DFT results

Task: estimate the r2SCAN+rVV10 result for ZrHf2SSe5 (space group P3m1, no. 156) (uniaxial strain ε = -0.5% along [0001]).
Answer: lattice parameter along the a axis 3.745 Å, c lattice constant 18.34 Å, density ρ 6.523 g/cm³, mean nearest-neighbour (NN) spacing 2.648 Å, minimum first-shell coordination distance d_min of Se 2.666 Å and maximum distance from Se to its first-shell neighbors 2.682 Å

Q: What does SevenNet-l3i5 (machine-learned potential) give for GeTi2O6 (space group C2, no. 5)?
A: The modulus of rigidity (Hill average) is 16.25 GPa, the E_VRH is 36.05 GPa, the VRH Poisson's ratio is 0.109, the speed of sound (longitudinal, polycrystalline) is 3.742 km s⁻¹, the transverse acoustic velocity vT in polycrystalline form is 2.479 km s⁻¹ and the elastic Debye temperature θD is 305.6 K.